Simulation summary

reaction Rh(acac)(cod)* + O* → Rh(cyclo[CH2CH2CHCHCH2CHCHCH])(acac)* + OH* on Rh(111) precovered with 5.1 O per nm², 1.57 nm² cell, acac: acetylacetonate, cod: 1,5-cyclooctadiene | rev-vdW-DF2 | TS C···H distance (bond cleavage) 1.54 angstrom | transition-state H–O distance for the bond being formed 1.07 angstrom | magnitude of the imaginary vibrational wavenumber at the saddle point, slab kept rigid 372 cm⁻¹ | total net Bader charge of the adsorbed species in the TS geometry -0.59 e | ZPE correction to Ea,fwd -0.14 eV